Computed values

At the ωB97M-V/C-PCM//B3LYP-D4 level, the aqueous cleavage of the Si-O bond of Si(OH)3-OH by H3PO4 (4 further explicit waters, etchant at 1 mol/L, an alternative to the lowest path found, associative path) (remark: this method missed its lab check) shows an effective activation Gibbs energy at 25 °C (maximum rise above the lowest preceding minimum, reactants included) of 74.0 kJ mol⁻¹.
At the r²SCAN on HSE06 geometries level, Ge on Al's site next to O on N's site in wurtzite AlN [P63mc] (charge -1, spin 1/2, about C1 symmetry) (remark: this charge is never the stable one) shows a total spin population on the Al atoms of 0.30 electrons, a total spin population on the Ge atoms of 0.33 electrons, a total spin population on the N atoms of 0.34 electrons and a total spin population on the O atoms of 0.02 electrons.
According to r²SCAN molecular dynamics, one impact of a neutral 50 eV Ar atom on Mo(110) + 0.5 ML O (3-fold hollow, 2×1) (normal incidence, impact parameters 0.72 Å to O (1.1 Å above the surface) and 0.97 Å to Mo (0.1 Å below), slab at 0 K, depth measured from the topmost host atom, positive inward) (remark: one trajectory, not a mean) has a projectile depth at 41.2 fs of -1.47 angstrom, a projectile depth at 52.5 fs of -1.98 angstrom, a projectile depth at 63 fs of -2.51 angstrom, a projectile depth at 85.4 fs of -3.67 angstrom and a projectile depth at 96.5 fs of -4.25 angstrom.
According to binary-encounter-Bethe (BEB) theory on G0W0 levels//ωB97X-D3(BJ), gaseous GaH(OiPr) (name: hydrido(isopropoxo)gallium) (remark: not checked against measurements) has a Maxwell-averaged electron ionisation rate coefficient ⟨σv⟩ at Te = 2 eV of 4.5e-16 m³/s, a Maxwell-averaged electron ionisation rate coefficient ⟨σv⟩ at Te = 3 eV of 3.2e-15 m³/s, a Maxwell-averaged electron ionisation rate coefficient ⟨σv⟩ at Te = 5 eV of 1.9e-14 m³/s and a Maxwell-averaged electron ionisation rate coefficient ⟨σv⟩ at Te = 10 eV of 9.8e-14 m³/s.